Calculated properties

Crystal	Case	Method	Remark	Result
Sb-substituted ZnSe (F-43m, Se-site dopant fraction 6.25%, dopant concentration 1.4×10²¹ cm⁻³)	periodic neutral impurities, r2SCAN lattice of the undoped host, spin-orbit coupling neglected	LAK on r²SCAN geometries	not checked against measurements; its carriers are neither clearly free nor bound; the valence band edge is ill-defined	calculated centre of gravity of the majority-spin impurity band in the band gap above the top of the valence band 0.24 eV; calculated onset of the in-gap majority-spin impurity band (VBM set to zero) -0.02 eV; calculated upper edge of the majority-spin impurity band in the gap, measured from the valence band maximum 0.48 eV; occupied fraction of the impurity-derived majority-spin gap states 94 %; Sb character of the majority-spin in-gap impurity band 36 %; contribution from the neighbours of Sb to the impurity band in the band gap (majority spin) 18 %
AlP (F-43m) with Ge on 1.56% of the P sites (3.8×10²⁰ cm⁻³)	periodic array of neutral dopants, at the undoped r2SCAN lattice, site symmetry 3m, no spin-orbit coupling	LAK on r²SCAN geometries	not checked against measurements; another form is close in energy, and other methods may prefer it; the valence band edge is ill-defined	calculated centre of gravity of the majority-spin impurity band in the band gap above the top of the valence band 0.11 eV; calculated onset of the in-gap majority-spin impurity band (VBM set to zero) -0.01 eV; calculated upper edge of the majority-spin impurity band in the gap, measured from the valence band maximum 0.23 eV; occupied fraction of the impurity-derived majority-spin gap states 100 %; Ge character of the majority-spin in-gap impurity band 24 %; contribution from the neighbours of Ge to the impurity band in the band gap (majority spin) 12 %